DFT results

| crystal | space group | method | remark | average DOS within approximately ±0.2 eV of the Fermi level [states/eV per atom] |
|---|---|---|---|---|
| PbSnGe2 | P-4m2 | LDA | - | 0.119 |
| Pb2CaSrO6 | P4/mmm | GGA-PBEsol | doubtful | 0.081 |